## LaYIrGa(010) surface (Amm2, #38), 10.4 Å film
DFT (r2SCAN) results
electronic DOS in a window of about ±0.2 eV centered on the Fermi energy: 0.796 states/eV per atom

## AgCu3 (P4/nmm), (100) surface, 8.2 Å film
DFT (LDA) results
electron work function: 4.48 eV